Computed values

## monoclinic Y2HfZrO7 in Cm
DFT (PBEsol) results
ΔHf: -3.51 eV per atom

## rhombohedral MnFeC2O6 in R-3
optB88-vdW+U results
magnetic moment per atom: 0.10 Bohr magnetons per atom